First-principles data

Q: What does r2SCAN+rVV10 give for RbGaI₂ (R3̄m)?
A: The formation energy per atom is -0.96 eV atom⁻¹.

Q: What does DFT (r2SCAN) give for ScMn₆GaGe₅ (P6̄m2)?
A: The formation energy per atom is -0.28 eV atom⁻¹.

Task: estimate the DFT (r2SCAN) result for HfRuRhGe (I-4m2).
Answer: formation energy per atom -0.71 eV atom⁻¹

Q: What does DFT (r2SCAN) give for Sc₈PtAl₂ (Immm)?
A: The formation energy per atom is -0.43 eV atom⁻¹.